Calculated properties

Crystal & Space group & System & Method & Result \\
\hline
TaWMoN$_3$ (tantalum tungsten molybdenum nitride) & P3m1, #156 & +2% biaxial strain in the (0001) plane, other dimensions held & PET-MAD-S 1.6 (machine-learned potential) & strain energy E$_s$ 16.69 meV atom⁻¹; mean in-plane normal stress in the tension-positive convention 12.45 GPa \\
tantalum(IV) sulfide & - & two-dimensional crystal, +1.6% biaxial strain in its plane & CHGNet 0.3.0 (machine-learned potential) & strain energy E$_s$ 4.326 meV atom⁻¹; average in-plane stress (tensile positive) 1.292 N/m \\
2H-CuInO2 & P63/mmc & -3.6% biaxial strain in the (0001) plane & r2SCAN+rVV10 & strain energy E$_s$ 24.07 meV atom⁻¹; mean in-plane normal stress in the tension-positive convention -8.310 GPa \\
Co2SiO4 & Fd-3m & +3% biaxial strain in the (001) plane & rigid-ion Morse (force field) & strain energy E$_s$ 14.01 meV atom⁻¹; mean in-plane normal stress in the tension-positive convention 7.216 GPa \\
BaSrHfZrO$_6$ & F$\bar{4}$3m, #216 & +1% biaxial strain in the (001) plane & DFT-r2SCAN & strain energy E$_s$ 3.130 meV atom⁻¹; mean in-plane normal stress in the tension-positive convention 3.689 GPa \\
ordered Mg$_{0.375}$Zn$_{0.625}$O & Pm, #6 & +2% biaxial strain in the (001) plane & WC & strain energy E$_s$ 2.695 meV atom⁻¹; mean in-plane normal stress in the tension-positive convention 1.734 GPa \\
Sb2Se2Te & R-3m & +2% biaxial strain in the (0001) plane & PBE+D3(BJ) & strain energy E$_s$ 5.333 meV atom⁻¹; mean in-plane normal stress in the tension-positive convention 1.525 GPa \\
InGa2N3 & I-4m2 & +1% biaxial strain in the (001) plane & DFT-PBEsol & strain energy E$_s$ 1.532 meV atom⁻¹; mean in-plane normal stress in the tension-positive convention 2.005 GPa \\
ordered W$_{0.25}$Mo$_{0.75}$ & Pmma, #51 & +1.2% uniaxial strain along [001] & PET-MAD-S 1.6 (machine-learned potential) & strain energy E$_s$ 1.955 meV atom⁻¹; uniaxial normal stress (compression negative) 3.260 GPa \\
PtNi7Ge7Si & Cm & +1.6% biaxial strain in the (001) plane & SevenNet-0 (machine-learned potential) & strain energy E$_s$ 1.931 meV atom⁻¹; mean in-plane normal stress in the tension-positive convention 1.432 GPa \\
tungstic oxide & Cmcm, #63 & +1.5% shear strain between [001] and [100] & MACE-MPA-0 (machine-learned potential) & strain energy E$_s$ 0.638 meV atom⁻¹; tangential stress 0.941 GPa \\
Ba$_2$YGaTe$_5$ (barium yttrium gallium telluride) & Cmc2$_1$, #36 & -1.2% uniaxial strain along [001] & CHGNet 0.3.0+D3(BJ) (machine-learned potential) & strain energy E$_s$ 0.157 meV atom⁻¹; uniaxial normal stress (compression negative) -0.125 GPa \\